Simulation summary

Within PBEsol, Nb2VMoO6 (#146) (remark: doubtful: the cell and its end members may not have kept one structure) is found to have a formation energy referenced to the R3 phases of V3MoO6 and Nb3MoO6 of -20.47 meV/atom.